DFT results

Within HSE06 on r2SCAN geometries, an O atom (bonded to 2 Ga and 1 Zn at 1.81 to 1.92 Å) in low-density a-InGaZnO4 model with ρ = 5.24 g·cm⁻³ (quenched, defect-free, sample ID 5) (remark: such values missed their lab check; a learned potential made the glass) is found to have a quadrupole coupling C_Q of ¹⁷O of 5.79 MHz.